With scalar-relativistic r2SCAN, we obtain for the Na + W system (two neutral atoms in free space) (lowest-energy spin-unrestricted solution found) an expectation value of the total spin-squared operator S² at r = 0.6 Å of 3.76, an expectation value of the total spin-squared operator S² at r = 0.7 Å of 0.81, an expectation value of the total spin-squared operator S² at r = 0.8 Å of 0.79, an expectation value of the total spin-squared operator S² at r = 0.9 Å of 0.76, an expectation value of the total spin-squared operator S² at r = 1 Å of 0.79 and an expectation value of the total spin-squared operator S² at r = 1.1 Å of 3.81.

Calculations on gaseous In(NCO)2 (name: bis(isocyanato)indium) with ωB97X-D3(BJ) yield a zero-point energy correction of 0.703 eV, an ω_min (harmonic) of 28 1/cm and a max. harmonic vib. freq. of 2318 1/cm.

With r2SCAN+rVV10//rev-vdW-DF2, we obtain for the reaction C2H4* → 2 CH2* on Si/Ti-terminated C54-TiSi2(131) (axes a < b < c) (remark: the same calculation in rev-vdW-DF2 missed its lab check) an activation energy (E_a) relative to the adsorbed reactant state of 1.45 eV and an E_a,app (from the gas-phase reactant) of -0.06 eV.

With r2SCAN+rVV10 with PBEsol's Born charges and ε∞, we obtain for a rutile TiO2 supercell (8 formula units) containing 2 interstitial Li plus 2 Al substituting for Ti (lowest-energy arrangement identified, unstressed, C2, a ≤ b in the ideal rutile setting, single-domain constant-strain response at 0 K) (remark: this method missed its lab check; undoped rutile TiO2 comes out much too soft) a secant permittivity along c between ±1 MV/cm of 53.5, a dielectric polarization induced by a c-axis bias of 1 MV/cm of the stiffer polarity of 4.61 μC/cm2, a W_st at 1 MV/cm (along c, stiffer sense) of 2.30 J/cm³, an induced polarization P_ind at E = 1 MV/cm (along c, softer polarity) of 4.69 μC/cm2 and a dielectric energy storage density at 1 MV/cm along the more polarizable of the +c and −c directions of 2.33 J/cm³.

With LDA on PBEsol geometries, we obtain for randomly distributed substitutional Ni on Si sites in Ni2Si (Pnma) (Si-site fraction 19%, overall site fraction 6.2/100) a N(E_F) of 0.61 states/(eV atom).

With hybrid DFT (HSE06), we obtain for one N atom replacing one O atom in a-InGaZnO4 cooled at a rate of 270 K ps⁻¹ (E_F = E_CBM, chemical potentials from ½N2 and ½O2, O site with bonds of 1.87 Å to Ga, 2.03 and 2.05 Å to Zn and 2.26 Å to In before substitution) (remark: a learned potential made the glass; not checked against measurements, and a related check on crystals missed; one site in one model) a formation energy of the defect in the +1 charge state of 5.52 eV and a formation energy of the defect in the -1 charge state of 3.31 eV.

Calculations on interstitial Ni in a-SiN:H with 20 at.% H (defect charge +1, energetically preferred site of each cell, arithmetic mean over cells) with DFT (r2SCAN) (remark: the glass is a bond-switching model) yield a QTAIM charge of Ni of 0.63 e and a total spin moment of the cell of 1 Bohr magnetons.

Calculations on a freestanding 1.15-nm-thick (100)-oriented thin film of ZrN (Fm-3m) (number of atomic layers: 5, T: 300 K, transport axis: [001]) with PBEsol + non-self-consistent spin-orbit coupling on rescaled r2SCAN geometries (remark: not checked against measurements) yield a Sharvin conductance per unit width with E_F shifted by -0.2 eV of 13.7 G₀/nm, a Sharvin conductance per unit width with E_F shifted by -0.1 eV of 14.1 G₀/nm, a Sharvin conductance per unit width with E_F shifted by +0.1 eV of 14.3 G₀/nm and a Sharvin conductance per unit width with E_F shifted by +0.2 eV of 14.3 G₀/nm.

With HSE06 on r2SCAN geometries, we obtain for an O atom (neighbours Zn at 1.88 Å (which has 4 O), Zn at 2.04 Å (4 O), In at 2.24 Å (6 O), In at 2.25 Å (5 O); 2.37 Å from the defect) at interstitial H (charge 0; as H on metal; nearest metals Zn at 1.8 Å, Zn at 2.0 Å, In at 2.3 Å, In at 3.0 Å and Zn at 3.1 Å) in amorphous In-Zn oxide (In:Zn = 1:3) (remark: a learned potential made the glass; the structure isn't a minimum in HSE06; this form is never the stable one in HSE06) a s-orbital spin population in the atom's PAW sphere of 0.004 electrons and a p contribution to the atom's net spin in its projector augmented-wave (PAW) sphere of 0.068 electrons.

Calculations on wurtzite AlN doped with In (16.7% of all cation sites), with the dopants restricted to alternating c-planes (mechanically free, Al40In8N48 cell, homogeneous polarity inversion along the layered hexagonal pathway) with DFT-LDA (remark: not checked against measurements) yield a barrier height for polarization switching of 303.5 meV per formula unit, an energy of the switched state referenced to the as-built state, dopants staying on the same sites of 0.1 meV per formula unit and a half the switched polarization along c of 133.1 μC/cm2.

With HSE06-D3(BJ)//r2SCAN+rVV10, we obtain for the etch step F2(g) → F (on a further Ge) + F (on the site's own Ge), with none of the surface's bonds parted (the first reaction of F2 near the Ge-Ge back bond of (*Ge)2GeF2; once the site has reacted with 1 HF) on H/Ge(100)-(2×1) with H-Ge-Ge-H dimers (1.28 nm² surface cell) (remark: its electronic state is in doubt; its k-points omit Γ, so the gap may be too wide) a theoretical electronic band gap of the product-adsorbed thin slab, with surface states included of 0.29 eV.

With DFT (PBEsol), we obtain for polar orthorhombic (Pca21) ZrO2 with Sn on 3.12% of the cation sites (stress-free, one quasi-random Zr31SnO64 cell, single domain, axis 1 the long one and 3 along the polarization as counted from fluorite) (remark: not checked against measurements) an elastic constant C11 of 351 GPa, an elastic constant C22 of 372 GPa, an elastic constant C33 of 360 GPa, an elastic constant C23 of 123 GPa, an elastic constant C13 of 104 GPa and an elastic constant C12 of 139 GPa.

With r2SCAN+rVV10 with HSE06 band edges, we obtain for a Zr-on-Ge substitution in cristobalite-like GeSe2 (I-42d) (remark: a further charge may be stable) a q_max (stable charge states) of 0.00 e and a q_min (lowest stable charge state) of -2 e.

Calculations on initially bare Ru(0001), after adsorbing 11.9 Br per nm² (0.76 nm² cell) with r2SCAN+rVV10 (remark: a rebuilt layer, which a real surface needn't reach; from a provisional projection) yield a mean ICOHP in the starting surface of the ruthenium–ruthenium back bonds that remain intact, surface Ru subsequently bonded to 1 added Br of -1.58 eV and an average back-bond ICOHP to Ru after surface modification (unbroken bonds, surface Ru with 1 added Br) of -1.56 eV.

Calculations on the reaction [C4H7O]* + Hf(OtBu)4 → OtBu* + [C4H7O]Hf(OtBu)3* (Hf(OtBu)4 = tetrakis(tert-butoxo)hafnium) at a full inhibitor layer of butanal (bound by butanal → C4H7O* + ½ H2; 4.0 per nm²), less one molecule per cell, on W(110) (clean surface) (1.48 nm² supercell, gas pressure 10 Pa) with transition-state theory on rev-vdW-DF2//r2SCAN+rVV10 (remark: not checked against measurements; from a constrained structure, not a true saddle; the final products' energy is unknown; with estimated vibrations) yield a log10(net TOF / s⁻¹) at 150 °C, without competing reactions of -33.6, a log10(net TOF / s⁻¹) at 250 °C, without competing reactions of -28.6 and a log10(net TOF / s⁻¹) at 350 °C, without competing reactions of -25.2.

With ωB97M-V//ωB97X-D3(BJ), we obtain for ion-pair production in the gas phase (e + ZrHF3 → ZrHF2⁺ + F⁻ + e) (remark: not checked against measurements) a 0 K thermochemical threshold energy of 11.18 eV.

Calculations on [Cu(C2H3O2)(H2O)5]⁺ in aqueous solution (octahedral, doublet, ligand bound by 1 carboxyl O; ligand, in any protonation state: acetate) with ωB97M-V/SMD//B3LYP-D4 with no outer waters yield an E_HOMO of -10.464 eV, a LUMO level (possibly a diffuse orbital) of -0.717 eV, a ΔG_solv (implicit solvent) of -318.6 kJ mol⁻¹ and a dipole moment μ about the centre of mass of 9.29 D.

With DFT (r2SCAN), we obtain for a Zn atom (bonded to 4 O; 3.37 Å from the defect) at interstitial H (charge +1; as a hydroxyl; nearest metals Zn at 2.4 Å, In at 2.7 Å, In at 2.7 Å, Zn at 2.8 Å and In at 2.9 Å) in non-crystalline In-Zn oxide of metal composition In:Zn = 2:1 (remark: not checked against measurements; a learned potential made the glass; includes a lasting rearrangement of the glass; without the cell's charged background, about 0.2 eV higher per unit of positive charge; with the core hole its sign may differ) an initial-state Zn 1s core-level shift (CLS) from the mean Zn binding energy in the defect-free film of -0.25 eV and an initial-state contribution to the Zn 1s binding energy shift, referenced to the same atom with no defect present of -0.10 eV.

Calculations on the As–C complex (As_Si–C_i) in 4H-SiC (4H polytype, charge 0, spin 1/2, on the hexagonal site of Si, about Cs symmetry, nucleus: Si with 5 C at 1.91 to 2.10 Å, 1.98 Å from the atom with the most spin) with PBEsol on HSE06 geometries (remark: the isotropic part lacks core polarization) yield an A_iso(²⁹Si) of 10.6 MHz and an anisotropic HF interaction constant b for ²⁹Si (defined by A∥ = a + 2b) of 0.20 MHz.

With r2SCAN-D4//ωB97X-D3(BJ), we obtain for the Sn(SH)3⁻ + SH channel of dissociative attachment to Sn(SH)4 in the gas phase (remark: not checked against measurements) a 0 K thermochemical threshold energy of -0.29 eV.

Calculations on Ta3B2 (P4/mbm) (r2SCAN structure) with r2SCAN + Boltzmann transport with a constant mean free path (remark: this method missed its lab check) yield a Hall carrier density at 295 K from the absolute value of the average Hall coefficient of 2.20 ×10²² cm⁻³ and a Hall mobility at 295 K divided by the mean free path in nm of 1.88 cm²/Vs.

Calculations on the gas-phase DEA reaction Ni(O)H + e⁻ → NiH + O⁻ with r2SCAN-D4//ωB97X-D3(BJ) (remark: not checked against measurements; a ground state's spin is unsure) yield a 0 K thermochemical threshold energy of 2.05 eV.

With DFT (r2SCAN), we obtain for an O atom (bonded to 3 In and 1 Ga; 3.12 Å from the defect) at an O vacancy (charge 0; the missing O was bonded to 2 In and 1 Ga; nearest metals In at 1.7 Å, In at 1.7 Å, Ga at 2.6 Å, Ga at 3.1 Å and Ga at 3.3 Å) in non-crystalline In-Ga oxide of metal composition In:Ga = 2:1 (remark: such values missed their lab check; a learned potential made the glass; it may ionize in a larger cell) an oxygen-17 quadrupolar coupling C_Q of -2.70 MHz and a η_Q of 0.80.

With rev-vdW-DF2, we obtain for the reaction Ir(acac)* → Ir* + acac* on Si-terminated IrSi(011) (axes b < a < c) (acac: acetylacetonate) (remark: the barrier may be too low, as DFT didn't follow the whole path) a length of the breaking Ir-O bond in the transition state of 2.65 Å, a ν_imag of the transition state (magnitude, slab frozen) of 36 1/cm, a net atomic Bader charges summed over the adsorbate in the transition state of -1.70 e and a ΔE_ZPE‡ for the forward reaction of 0.00 eV.